First-principles data

r2SCAN+rVV10 predicts that In₂TeSe (space group I4₁/amd, #141) has an unscreened intraband plasma energy of 5.76 eV, a smallest principal value of unscreened ħω_p of 5.52 eV, a lowest plasmon excitation energy of 1.87 eV, a transparency window width above the plasmon energy of 0.06 eV, an α_s (opaque sample) of 40 % and a fraction of daylight transmitted by a 10-nm-thick film of 51 %.

r2SCAN+rVV10 predicts that C₁₀H₁₂N₂O₅S (space group P2₁, #4) has an average C Bader charge of 0.32 e, an average H Bader charge of 0.24 e, an average O Bader charge of -1.31 e, an average N Bader charge of -1.35 e and an average S Bader charge of 3.15 e.

r2SCAN gives Ni₃IrGa₂ (space group P2/m, #10) an average Ni Bader charge of -0.09 e, an average Ir Bader charge of -0.61 e and an average Ga Bader charge of 0.44 e.

r2SCAN+U+rVV10 predicts that Cr₃SBr₇ (space group P3m1, #156) has an E_f of -1.0 eV per atom.

r2SCAN predicts that YSeF (yttrium fluoroselenide) (space group Cmcm, #63) has a number of electrons in occupied 4d states per Y atom of 1.4, a centre of gravity of the occupied Y 4d states with respect to the top of the valence band of -3.56 eV, a number of electrons in occupied 4p states per Se atom of 4.8, a centre of gravity of the occupied Se 4p states with respect to the top of the valence band of -1.49 eV, a number of electrons in occupied 2p states per F atom of 5.6 and a centre of gravity of the occupied F 2p states with respect to the top of the valence band of -5.87 eV.

r2SCAN gives YPt₅Sb (space group P4/mmm, #123) a real permittivity ε′ at 633 nm of 4.3 and an imaginary permittivity ε″ at 633 nm of 38.

r2SCAN predicts that LaPt₃B (space group Imma, #74) has a plasma frequency of 2.77 eV, a √⟨v_F²⟩ of 2.86 ×10⁵ m/s, a resistivity–mean free path product (ρλ) of 22.7 ×10⁻¹⁶ Ω m², a plasma frequency along the direction where it is lowest of 2.41 eV, a largest principal plasma frequency of 2.97 eV and a best-axis ρλ of 17.8 ×10⁻¹⁶ Ω m².

r2SCAN+U gives denningite-type CuMnTe₄O₁₀ an E_f of -1.3 eV per atom.

r2SCAN predicts that BaSr2Mg2 (space group P4/mbm) has a V_zz(Ba) of 2.02 ×10²¹ V/m², an EFG asymmetry parameter η at the Ba site of 0.00, a modulus of the barium nuclear quadrupole coupling e²Qq/h of 11.5 MHz, a highest-frequency Ba NQR line of 5.76 MHz, a V_zz(Sr) of 3.26 ×10²¹ V/m² and an EFG asymmetry parameter η at the Sr site of 0.27.

r2SCAN predicts that orthorhombic potassium thiocyanate has a V_zz(K) of -0.55 ×10²¹ V/m², an EFG asymmetry parameter η at the K site of 0.37, a modulus of the potassium nuclear quadrupole coupling e²Qq/h of 0.797 MHz, a highest-frequency K NQR line of 0.408 MHz, a V_zz(C) of -3.63 ×10²¹ V/m² and an EFG asymmetry parameter η at the C site of 0.00.

r2SCAN+U predicts that Ni3Cr2V(PO4)6 (space group R3) has an E_f of -2.1 eV per atom.

r2SCAN predicts that Cu2InF8 (space group I422) has a modulus of the indium nuclear quadrupole coupling e²Qq/h of 48.9 MHz, a highest-frequency In NQR line of 8.15 MHz, a V_zz(F) of 15.4 ×10²¹ V/m² and an EFG asymmetry parameter η at the F site of 0.37.